DFT results

* AgCrS$_{2}$ (#160): r2SCAN+rVV10 ΔH$_{f}$ -0.73 eV atom⁻¹
* Cs$_{2}$Au$_{3}$Hg (#51): r2SCAN+rVV10 hyperbolic bandwidth 0.00 eV, C* (CIE L*C*h) 1, lightness in CIE L*a*b* colour space 72, CIELAB a* -1, CIE b* -1, lowest plasma energy E$_{p}$ over electric-field directions 2.05 eV
* tetragonal TlReO$_{4}$: r2SCAN meta-GGA ΔH$_{f}$ -1.66 eV atom⁻¹
* OsAl (#221): r2SCAN meta-GGA net spin moment 0.00 Bohr magnetons per atom